Computed values

## aqueous [Ru(C2F3O2)(H2O)5]²⁺, octahedral, doublet, ligand bound by 1 carboxyl O; ligand, in any protonation state: trifluoroacetate
ωB97M-V/SMD//B3LYP-D4 with no outer waters results
Wiberg bond order from Ru to the ligand's carboxyl O: 0.47
lowest Wiberg bond order from Ru to water: 0.33
highest Wiberg bond order from Ru to water: 0.41